- tetragonal SnSiGe2 (P-4m2): RPBE bulk modulus B 52 GPa
- orthorhombic Cs2Tl2Br3Cl3 (Fmm2), +1.6% uniaxial strain along [010]: MACE-MPA-0 (machine-learned potential) volume 39.9 Å3/atom